When Al$_{4}$Co$_{2}$Ru$_{3}$Ta (Amm2, #38) is calculated with PET-OMat-S (machine-learned potential), the cell volume per atom is 13.4 A^3/atom. When Ni$_{3}$Pt$_{2}$Si$_{2}$ (C2/m, #12) is calculated with DFT (r2SCAN), the average distance from Ni to its 12 nearest neighbors is 2.592 Å. We ran DFT (r2SCAN) on InPd$_{7}$Sb$_{2}$As$_{2}$(001) surface (C2/m, #12) (slab thickness = 15.1 Å) (remark: doubtful) and found that its DOS within ~0.2 eV of E$_{F}$ is 0.418 states/eV per atom. When MnScSi(100) surface (P4/nmm, #129) (slab thickness = 7.5 Å) is calculated with hybrid DFT (HSE06), the DOS within ~0.2 eV of E$_{F}$ is 0.415 states/eV per atom, the spin polarization near the Fermi level is 0.56 % and the highest spin moment of any atom is 3.639 Bohr magnetons. We ran r2SCAN+D3(BJ) on K4Sb2Zn(10-10) (R-3m) (d_slab = 8.6 Å) and found that its electron affinity χ is 1.60 eV. When Ni$_{8}$Hf(110) surface (I4/mmm, #139) (slab thickness = 10.7 Å) is calculated with rev-vdW-DF2, the net magnetization is 0.23 μB per atom. When Pt$_{3}$Cs$_{6}$CP$_{5}$ (P1, #1) (widely separated impurity pair) is calculated with WC (remark: doubtful: it includes the strain energy of another functional's geometry), the pair interaction energy (negative = attractive) is -0.162 eV. We ran DFT (PBEsol) on ZnCo$_{3}$(11$\bar{2}$0) surface (R$\bar{3}$m, #166) (slab thickness = 7.5 Å) and found that its DOS within ~0.2 eV of E$_{F}$ is 0.958 states/eV per atom, its spin polarization near the Fermi level is -64.53 % and its highest spin moment of any atom is 1.850 Bohr magnetons. We ran PET-OMat-S (machine-learned potential) on a platinum-on-cobalt substitution (Pt$_{\mathrm{Co}}$) in CoIrZrMg (F$\bar{4}$3m, #216) (substituted fraction x = 1/8) and found that its energy of substitution is -1.38 eV. When the (001) surface of ScNbGe (I4/mmm) (14.8 Å film) is calculated with hybrid DFT (HSE06), the computed energy gap is 0.00 eV. We ran hybrid DFT (HSE06) on Co$_{3}$B(100) surface (Pnma, #62) (slab thickness = 5.1 Å) (remark: doubtful: it includes the strain energy of another functional's geometry) and found that its γ$_{surf}$ is 2.09 J m-2. When the (010) surface of Mg6InGa5 (C2/m) (6.4 Å film) is calculated with DFT (PBEsol), the computed energy gap is 0.00 eV. When BiAgSrSe$_{3}$ (P2$_{1}$/m, #11) is calculated with DD-r2SCANH+SOC, the computed widest gap in the density of states around E$_{F}$ is 1.083 eV and the computed energy separation between the highest filled and lowest empty states is 1.083 eV. When CrTi$_{2}$CN$_{2}$ (Immm, #71) is calculated with MS-B86bl (remark: doubtful: it includes the strain energy of another functional's geometry), the formation energy per atom is -1.04 eV/atom. We ran hybrid DFT (HSE06) on PdCo$_{2}$Fe$_{3}$(101) surface (P4/mmm, #123) (slab thickness = 10.4 Å) and found that its DOS within ~0.2 eV of E$_{F}$ is 0.305 states/eV per atom, its spin polarization near the Fermi level is -19.56 % and its highest spin moment of any atom is 3.462 Bohr magnetons. When a beryllium-on-palladium substitution (Be$_{\mathrm{Pd}}$) in δ-Al$_{3}$Pd$_{2}$ (P$\bar{3}$m1, #164) (substituted fraction x = 1/18) is calculated with MACE-MPA-0 (machine-learned potential), the energy of substitution is 2.12 eV. When a neutral missing oxygen atom (V$_{\mathrm{O}}$) in TaSrNO$_{2}$ (I4cm, #108) (40-atom host supercell, chemical potentials taken from the elemental phases) is calculated with hybrid DFT (HSE06) (remark: doubtful: it includes the strain energy of another functional's geometry), the formation energy E$_{f}$ is 6.25 eV. We ran AM05 on a silver-on-gold substitution (Ag$_{\mathrm{Au}}$) in Bi$_{2}$AuLa (P4/nmm, #129) (substituted fraction x = 1/8) (remark: doubtful: it includes the strain energy of another functional's geometry) and found that its energy of substitution is 0.25 eV. When Mo$_{4}$VGeSi$_{2}$ (I4/mcm, #140) is calculated with PET-OMat-S (machine-learned potential), the formation energy per atom is -0.35 eV/atom. We ran r2SCAN+rVV10 on a neutral missing niobium atom (V$_{\mathrm{Nb}}$) in C14 Ni$_{3}$Nb$_{2}$Si (periodic cell with 36 atoms) and found that its DOS within ~0.4 eV of E$_{F}$ is 1.049 states/eV per atom. We ran BEEF-vdW on a lanthanum-on-tantalum substitution (La$_{\mathrm{Ta}}$) in 1T-TaS$_{2}$ (P$\bar{3}$m1, #164) (substituted fraction x = 1/9) and found that its DOS within ~0.4 eV of E$_{F}$ is 0.487 states/eV per atom. We ran hybrid DFT (HSE06) on NiPdCo$_{4}$(010) surface (Amm2, #38) (slab thickness = 7.6 Å) and found that its workfunction is 4.26 eV. When NiPd$_{2}$Te$_{6}$ (P$\bar{3}$1m, #162) is calculated with DFT (r2SCAN), the lattice constant a is 6.938 Å, the unit-cell edge length c is 5.285 Å, the theoretical density is 7.816 g/cm^3, the average nearest-neighbour interatomic distance is 2.622 Å and the average distance from Pd to its 6 nearest neighbors is 2.715 Å. When CuLaCaTe$_{3}$(110) surface (P2$_{1}$/m, #11) (slab thickness = 7.7 Å) is calculated with hybrid DFT (HSE06), the γ$_{surf}$ is 0.41 J m-2. When Mo substituting for Sn in ZrSnS4 (Pmn21) (1 in 4) is calculated with SCAN+rVV10, the energy of substitution is -0.32 eV. We ran DFT (r2SCAN) on Co$_{4}$ZrGe$_{6}$ (I$\bar{4}$2m, #121) and found that its lattice constant a is 6.158 Å, its unit-cell edge length c is 8.518 Å, its theoretical density is 7.841 g/cm^3, its average nearest-neighbour interatomic distance is 2.342 Å and its min. internuclear distance is 2.283 Å. When an indium-on-germanium substitution (In$_{\mathrm{Ge}}$) (next to 1 Ge and 3 Sn) in Sn$_{5}$Ge$_{5}$Si$_{2}$ (Pm, #6) (substituted fraction x = 1/10) is calculated with DFT (PBEsol), the DOS within ~0.4 eV of E$_{F}$ is 0.164 states/eV per atom. We ran hybrid DFT (HSE06) on a (110) film of Pd2Au8Ag (about 8 Å thick (on the ordered crystal's own axes), with Hg for the outermost Au) (remark: doubtful) and found that its DOS within ~0.2 eV of E$_{F}$ is 0.239 states/eV per atom. We ran DFT (PBEsol) on a bismuth-on-polonium substitution (Bi$_{\mathrm{Po}}$) in MgSr$_{2}$PoO$_{6}$ (C2/m, #12) (substituted fraction x = 1/4) (remark: doubtful) and found that its net μ$_{spin}$ per cell is 0.347 Bohr magnetons and its highest spin moment of any atom is 0.030 Bohr magnetons. When a neutral gallium self-interstitial (Ga$_{\mathrm{i}}$) in Ga$_{2}$Zr$_{5}$Sb (Fmmm, #69) (periodic cell with 32 atoms) is calculated with hybrid DFT (HSE06), the DOS within ~0.4 eV of E$_{F}$ is 0.710 states/eV per atom. We ran PET-OMat-S (machine-learned potential) on a neutral missing molybdenum atom (V$_{\mathrm{Mo}}$) (site 1 of 3) in Mo$_{5}$WNb$_{4}$ (P4/mmm, #123) (40-atom host supercell, chemical potentials taken from the elemental phases) and found that its formation energy E$_{f}$ is 2.78 eV. We ran DFT (r2SCAN) on Pd$_{5}$Se (P$\bar{1}$, #2) and found that its lattice constant a is 4.381 Å, its lattice constant b is 5.098 Å, its unit-cell edge length c is 5.335 Å, its theoretical density is 11.00 g/cm^3, its average nearest-neighbour interatomic distance is 2.549 Å and its average distance from Se to its 8 nearest neighbors is 2.597 Å.